Simulation summary

formula; symmetry; functional; mass density [g/cc]; ΔE vs. competing phases [meV/atom]; energy of cohesion [eV per atom]; density of states at the Fermi level [per eV per atom]
Hf6SbTe; C2; r2SCAN; 12.40; 17; 5.79; 0.59